## amorphous InGaZnO4 of low density (5.24 g/cm³), O atom (bonded to 2 In and 1 Zn; 3.51 Å from the defect) at an O vacancy holding one H (charge +1; as H on metal; the missing O was bonded to 1 In, 1 Ga and 1 Zn; nearest metals Ga at 1.5 Å, Zn at 2.4 Å, In at 3.3 Å, Zn at 3.4 Å and Zn at 3.4 Å)
r²SCAN results
remark: not checked against measurements; a learned potential made the glass; without the cell's charged background, about 0.2 eV higher per unit of positive charge; with the core hole its sign may differ
O 1s XPS binding energy shift (initial-state approximation) referenced to the mean of all O sites in the defect-free film: -0.83 eV
O 1s BE shift (initial state only, same atom, defective minus pristine): 0.02 eV